Simulation summary

An ordered monolayer of C6H6O (R-OH → RO* + ½ H2, R = phenyl) on adsorbate-free Ni(111) surface (3.85 molecules per nm², 2 per cell) was studied in optB88-vdW on rev-vdW-DF2 geometries (remark: not checked against measurements; uncertain by about 0.2 μB; a ring has leant over, and binds through its carbons), where its ΔM_spin of the FM slab upon adsorption equals -0.6 μB per molecule.